DFT results

Within PBEsol, Se substituting for O in AgSO4 (space group I-4) (1 in 16) is found to have an average DOS within approximately ±0.4 eV of the Fermi level of 0.313 states/eV per atom.

Within r2SCAN, Mg4 S2 Se1 Te1 (space group P4mm) is found to have a cell volume per atom of 20.8 Å^3/atom.

La_{Pt}× (4-fold site) in As4 La2 Pt3 Ru1 (space group P4̄m2) (30-atom cell, chemical potentials of the pure elements) was studied in r2SCAN, where its E_f equals 1.69 eV.

Within r2SCAN+D3(BJ), Ca4 S5 Sr1 (space group C2/m) is found to have a cell volume per atom of 23.6 Å^3/atom.

Within r2SCAN, HfW3N2 (space group P4mm) is found to have an average DOS within approximately ±0.4 eV of the Fermi level of 0.294 states/eV per atom.

Within r2SCAN, N2 O3 Sc6 (space group C2/m) is found to have a ρ of 4.253 g/cm3, an average distance from each atom to its closest neighbor of 2.184 angstrom, a lattice constant a of 5.493 angstrom, a lattice parameter b of 9.506 angstrom, a c lattice constant of 5.480 angstrom and a β (conventional cell) of 109.4 deg.

A neutral Ga-on-Mg antisite (site 2 of 7) in Mg14GaSn (space group Amm2) (32-atom cell) was studied in HSE06, where its average DOS within approximately ±0.4 eV of the Fermi level equals 0.342 states/eV per atom.

A (100) film of Au5 Ni1 (t_film ≈ 13 Å, surface ∥ parent {100}_tet, Ag replacing the outermost Au) was studied in HSEsol+SOC, where its theoretical band-gap energy equals 0.00 eV.

Cl_{Se} (site 2 of 4) in Pb7 Se4 Te3 (space group Cm) (1 in every 12 substituted) was studied in HSE06, where its theoretical width of the largest electronic gap close to E_F equals 0.777 eV and its theoretical electronic gap between occupied and empty levels equals 0.000 eV.

Within OFR2, Ag1 In3 Ni2 (space group Cmmm) is found to have an average DOS within approximately ±0.4 eV of the Fermi level of 0.463 states/eV per atom.

Al_{Zn} (site 1 of 4) in Mg1 Se2 Zn1 (space group Cm) (1 in every 8 substituted) was studied in r2SCAN (remark: doubtful), where its substitutional energy equals 1.20 eV.

The (100) surface of BaIrPtGa2 (space group P4/nmm) (6.6 Å film) was studied in PBEsol, where its electron work function equals 3.63 eV.

Al1 Ga1 Sb2(100) surface (space group Pmn2₁) (film 17.3 angstroms in thickness) was studied in MS1 (remark: doubtful: it includes the strain energy of another functional's geometry), where its surface formation energy equals 0.55 J m-2.

Within PBEsol, Sc4CuC2Sb (space group P-6m2) is found to have an average DOS within approximately ±0.4 eV of the Fermi level of 0.480 states/eV per atom.

The (010) surface of MgSbSe2I (space group C2/m) (8.1 Å film) was studied in EV93, where its E_vac − E_VBM equals 5.36 eV.

Within r2SCAN, the (001) surface of CsTiTe2 (space group C2/c) (11.8 Å film) is found to have a magnetization M of 0.25 μB/atom.